Computed values

r2SCAN+D3(BJ) predicts that a neutral O vacancy (site 4 of 4) in K2TaNbO6 (space group Cm) (30-atom cell, from the pure elements) (remark: doubtful: it includes the strain energy of another functional's geometry) has a defect formation energy of 6.4 eV.